Calculated properties

formula	case	functional	remark	result
wurtzite Al0.75Sc0.25N with Lu on 4.17% of the cation sites	stress-free, one quasi-random Al34Sc12Lu2N48 cell	r2SCAN+rVV10	-	mean Bader charge of Al 2.49 e; mean Bader charge of Sc 1.89 e; mean Bader charge of Lu 1.93 e; mean Bader charge of N -2.32 e
Si(100)-(2×1) surface with every surface dimer terminated by one F per atom	etch step (*Si)SiF3 + *Si-F → *Si + *Si + SiF4(g) (SiF4 leaving, with a neighbour's F; once the site has reacted with 2 F2), 1.18 nm² surface cell	HSE06-D3(BJ)//r2SCAN+rVV10 with a ωB97M-V cluster correction	not checked against measurements	reaction energy (to the adsorbed products, before desorption) 0.66 eV